| Compound | Space group | Case | Functional | Remark | D(E) averaged from about 0.2 eV below to about 0.2 eV above EF [states/eV per atom] |
|---|---|---|---|---|---|
| scandium hafnium niobium nitride (Sc3Hf2NbN6) | No. 12 | (0 1 0) surface plane, 14.1 Å thick film | LDA | - | 0.411 |
| Sr-Pd-Ni-Ga compound SrPdNiGa5 | No. 44 | (0 1 0) surface plane, 14.2 Å thick film | r²SCAN | - | 0.395 |
| cadmium tin telluride (CdSn4Te5) | No. 139 | - | r2SCAN+SOC | - | 0.101 |
| TaPdZn2 | P4/mmm | (110) surface, 6.1 Å film | PBEsol | doubtful: the k-mesh, or the interpolation on it, may be too coarse | 0.789 |